Calculated properties

| Crystal | Space group | Functional | Result |
|---|---|---|---|
| Cs2AcNp3O12 | #12 | r2SCAN+U | occupation n_5p per Cs atom 5.9; occupied Cs 5p band center relative to the valence band maximum -6.38 eV; occupation n_6d per Ac atom 0.9; occupied Ac 6d band center relative to the valence band maximum -2.79 eV; occupation n_5f per Ac atom 0.4; occupied Ac 5f band center relative to the valence band maximum -2.03 eV |
| Na5CoO4 | #61 | r2SCAN+U | occupation n_3d per Co atom 6.9; occupied Co 3d band center relative to the valence band maximum -4.40 eV; occupation n_2p per O atom 5.3; occupied O 2p band center relative to the valence band maximum -2.12 eV |
| La2IrBr | #166 | r2SCAN+rVV10 | occupation n_4p per Br atom 5.4; centre of gravity of the occupied Br 4p states with respect to the Fermi energy -5.72 eV |
| V5Fe6Al | Immm | r2SCAN meta-GGA | occupation n_3d per V atom 3.9; centre of gravity of the occupied V 3d states with respect to the Fermi energy -2.45 eV; occupation n_3d per Fe atom 6.8; centre of gravity of the occupied Fe 3d states with respect to the Fermi energy -2.82 eV; occupation n_3p per Al atom 2.8; centre of gravity of the occupied Al 3p states with respect to the Fermi energy -3.52 eV |